DFT results

According to DFT (PBEsol), CoIrZr (space group Imma, No. 74) has a ΔH_f of -0.61 eV atom⁻¹.